First-principles data

## Tb5Si3B in P63/mcm
DFT-r2SCAN results
interband ε2 (0.5 eV): 38
interband ε2 (0.75 eV): 27
interband ε2 (1 eV): 27
interband ε2 (1.25 eV): 22
interband ε2 (1.5 eV): 18
interband ε2 (2 eV): 15

## Co$_{3}$B in Pnma
DFT-r2SCAN results
interband ε2 (0.5 eV): 108
interband ε2 (0.75 eV): 75
interband ε2 (1 eV): 54
interband ε2 (1.25 eV): 42
interband ε2 (1.5 eV): 31
interband ε2 (2 eV): 25

## Th$_{2}$CmO$_{6}$ in P$\bar{3}$m1
DFT-r2SCAN results
interband ε2 (3 eV): 1.2
interband ε2 (5 eV): 1.1

## AgSn$_{2}$Sb in R$\bar{3}$m
r2SCAN+rVV10 results
interband ε2 (0.5 eV): 179
interband ε2 (0.75 eV): 84
interband ε2 (1 eV): 43
interband ε2 (1.25 eV): 46
interband ε2 (1.5 eV): 34
interband ε2 (2 eV): 23

## Ca$_{3}$Ga$_{2}$Ge$_{4}$ in C2/m
DFT-r2SCAN results
interband ε2 (3 eV): 26
interband ε2 (5 eV): 7.4

## Sr8Al in I4/mmm
DFT-r2SCAN results
interband ε2 (0.5 eV): 74
interband ε2 (0.75 eV): 45
interband ε2 (1 eV): 22
interband ε2 (1.25 eV): 16
interband ε2 (1.5 eV): 13
interband ε2 (2 eV): 8.0

## MgAg$_{4}$Al in Amm2
DFT-r2SCAN results
interband ε2 (3 eV): 6.8
interband ε2 (5 eV): 3.4

## ZrRuPt$_{2}$ in P4/mmm
DFT-r2SCAN results
interband ε2 (0.5 eV): 37
interband ε2 (0.75 eV): 40
interband ε2 (1 eV): 38
interband ε2 (1.25 eV): 35
interband ε2 (1.5 eV): 27
interband ε2 (2 eV): 20

## Ba$_{2}$CoRhO$_{6}$ in I4/mmm
r2SCAN+U results
interband ε2 (0.5 eV): 2.0
interband ε2 (0.75 eV): 4.9
interband ε2 (1 eV): 3.1
interband ε2 (1.25 eV): 4.8
interband ε2 (1.5 eV): 9.1
interband ε2 (2 eV): 8.3

## CaGaSn in P6$_{3}$/mmc
DFT-r2SCAN results
interband ε2 (0.5 eV): 1.8
interband ε2 (0.75 eV): 3.6
interband ε2 (1 eV): 6.3
interband ε2 (1.25 eV): 10
interband ε2 (1.5 eV): 19
interband ε2 (2 eV): 30

## Ca3ScZr2As6 in C2/m
DFT-r2SCAN results
interband ε2 (0.5 eV): 17
interband ε2 (0.75 eV): 9.8
interband ε2 (1 eV): 8.2
interband ε2 (1.25 eV): 15
interband ε2 (1.5 eV): 14
interband ε2 (2 eV): 13

## La6PdSe5 in C2/m
r2SCAN+rVV10 results
interband ε2 (3 eV): 4.7
interband ε2 (5 eV): 8.3

## Sr$_{3}$Ni$_{4}$Cu$_{4}$ in I$\bar{4}$3m
DFT-r2SCAN results
interband ε2 (3 eV): 8.4
interband ε2 (5 eV): 4.7

## Ba$_{6}$Ni$_{25}$S$_{27}$ in Pm$\bar{3}$m
DFT-r2SCAN results
interband ε2 (0.5 eV): 53
interband ε2 (0.75 eV): 31
interband ε2 (1 eV): 19
interband ε2 (1.25 eV): 11
interband ε2 (1.5 eV): 9.8
interband ε2 (2 eV): 8.8

## MgAg$_{9}$Ga$_{2}$ in P4/mmm
DFT-r2SCAN results
interband ε2 (0.5 eV): 100
interband ε2 (0.75 eV): 51
interband ε2 (1 eV): 26
interband ε2 (1.25 eV): 17
interband ε2 (1.5 eV): 11
interband ε2 (2 eV): 3.1

## Ba$_{3}$Rh$_{3}$Sn in Cmcm
DFT-r2SCAN results
interband ε2 (3 eV): 12
interband ε2 (5 eV): 3.8